Compound, Space group, System, Functional, Remark, Result
h-boron nitride, P63/mmc, "(Mg_B–O_N) defect complex, at the measured lattice, charge -1, spin 1/2, about Cs symmetry, nucleus: N with 3 B at 1.44 to 1.51 Å and 1 Mg at 2.29 Å, 1.51 Å from the atom with the most spin", hybrid DFT (HSE06), -, isotropic ¹⁴N hyperfine coupling a 19.0 MHz; axial ¹⁴N hyperfine coupling b (A∥ = a + 2b) 2.04 MHz; net spin on the atom (in its Voronoi cell) 0.046 electrons; net s spin on the atom (in its PAW sphere) 0.006 electrons; net p spin on the atom (in its PAW sphere) 0.017 electrons
wurtzite aluminium nitride, P63mc, "(Ti_Al–Zn_Al) defect complex, charge +1, spin 1/2, about Cs symmetry, nucleus: N with 4 Al at 1.89 to 1.90 Å, 2.93 Å from the atom with the most spin", r²SCAN on HSE06 geometries, in a test radical the isotropic part was over 25% off the all-electron value, isotropic ¹⁴N hyperfine coupling a 3.78 MHz; axial ¹⁴N hyperfine coupling b (A∥ = a + 2b) 2.89 MHz
wurtzite gallium mononitride, P63mc, "Os_Ga center, charge +3, spin 1, about C3v symmetry, nucleus: N with 1 Os at 1.86 Å and 3 Ga at 2.07 to 2.09 Å, 1.86 Å from the atom with the most spin, mean of 3 alike", PBEsol on HSE06 geometries, -, isotropic ¹⁴N hyperfine coupling a 0.23 MHz; axial ¹⁴N hyperfine coupling b (A∥ = a + 2b) -1.73 MHz; quadrupole coupling eQVzz/h of ¹⁴N 0.79 MHz; net spin on the atom (in its Voronoi cell) 0.135 electrons